First-principles data

RPBE//rev-vdW-DF2 run on RuO4 adsorbed on Ru(0001) already carrying 7.9 NH adsorbates per square nanometre, simulation cell of 1.02 nm² in the surface plane (remark: the same calculation in rev-vdW-DF2 missed its lab check on clean surfaces; the layer rearranges into a higher form than its reference, and a lower one may exist; an adsorbed state may be short-lived; it may split as it lands; a ligand has nearly left the adsorbed molecule) finished: change in adsorption energy relative to the clean surface (positive = weaker binding) = 1.78 eV
rev-vdW-DF2 run on H2 adsorbed on Mo(110) already carrying 1.7 (CH3)3CN adsorbates per square nanometre, simulation cell of 1.75 nm² in the surface plane (remark: this method missed its lab check on clean surfaces; it may split as it lands; the clean surface's cell may differ in width) finished: change in adsorption energy relative to the clean surface (positive = weaker binding) = 0.01 eV
RPBE//rev-vdW-DF2 run on chemisorbed H atom on acac-modified Rh(111) (ligand density 1.9 nm⁻²), 1.57 nm² cell, acac: acetylacetonate (remark: the same calculation in rev-vdW-DF2 missed its lab check on clean surfaces; the clean surface's cell may differ in width) finished: change in adsorption energy relative to the clean surface (positive = weaker binding) = 0.08 eV
r2SCAN+rVV10//rev-vdW-DF2 run on Ir(acac)(CO)2 adsorbed on Ir(111) precovered with 11.2 Al per nm², 1.61 nm² cell, acac: acetylacetonate (remark: the same calculation in rev-vdW-DF2 missed its lab check on clean surfaces; the surface itself rearranges; a bond is so stretched that an adsorbate may be little more than its pieces; the layer rearranges into a higher form than its reference, and a lower one may exist; it may split as it lands; the search may have missed a lower arrangement of the layer; it binds differently on the clean surface) finished: change in adsorption energy relative to the clean surface (positive = weaker binding) = -0.87 eV